Zr2Co2Cu (space group P4/mbm), (101) surface, 12.2 Å film; PBEsol; density of states within about 0.2 eV of the Fermi level: 0.917 states/eV per atom
CrAu8Ag2 (space group P-1), (010) slab, slab thickness = 9.8 Å; r2SCAN (remark: not the ground state; doubtful); density of states within about 0.2 eV of the Fermi level: 0.295 states/eV per atom
Sc5Al3 (space group I4/mmm); OFR2; density of states within about 0.2 eV of the Fermi level: 0.947 states/eV per atom
AuCu4 (space group Immm), (010) slab, slab thickness = 5.3 Å; BEEF-vdW; density of states within about 0.2 eV of the Fermi level: 0.295 states/eV per atom
La2Sc, (110) film, about 10 Å thick; PBEsol+SOC; density of states within about 0.2 eV of the Fermi level: 1.787 states/eV per atom
CoNi2Al4 (space group R-3m), (0001) slab, slab thickness = 19.4 Å; vdW-DF-cx; density of states within about 0.2 eV of the Fermi level: 0.224 states/eV per atom
HfCoNiGa (space group F-43m); HSE06; density of states within about 0.2 eV of the Fermi level: 0.114 states/eV per atom; spin polarisation near the Fermi level: 100 %; largest spin moment on one atom: 1.691 μB
V3Ru (space group Cmcm), (001) surface, 6.3 Å film; HSE06; density of states within about 0.2 eV of the Fermi level: 0.842 states/eV per atom
Ta3Cu2Al3 (space group P3m1), (11-20) slab, slab thickness = 6.5 Å; r2SCAN; density of states within about 0.2 eV of the Fermi level: 0.562 states/eV per atom
Ca2MgAu (space group P4/mmm); SG4 (remark: doubtful); density of states within about 0.2 eV of the Fermi level: 0.719 states/eV per atom
Y2PdGe (space group P21/m), (001) surface, 14.5 Å film; r2SCAN; density of states within about 0.2 eV of the Fermi level: 0.324 states/eV per atom
Zr2NiP2 (space group P63/mmc), (11-20) surface, 5.6 Å film; HSE06; density of states within about 0.2 eV of the Fermi level: 0.366 states/eV per atom
IrPtTe6 (space group R-3); PBEsol; density of states within about 0.2 eV of the Fermi level: 0.391 states/eV per atom; shear modulus (Hill average): 38.42 GPa; Young's modulus (Hill average): 99.88 GPa; elastic constant C11: 147.2 GPa; elastic constant C12: 51.27 GPa; elastic constant C13: 61.28 GPa
V2RhC (space group R3m); BEEF-vdW; density of states within about 0.2 eV of the Fermi level: 0.770 states/eV per atom; mean Fermi velocity: 2.726 10⁵ m/s
Zr3Ti3Ge2Si (space group P-62m); r2SCAN; density of states within about 0.2 eV of the Fermi level: 0.562 states/eV per atom
La8PtAu2 (space group C2/m), (110) slab, slab thickness = 15.0 Å; PBEsol; density of states within about 0.2 eV of the Fermi level: 1.248 states/eV per atom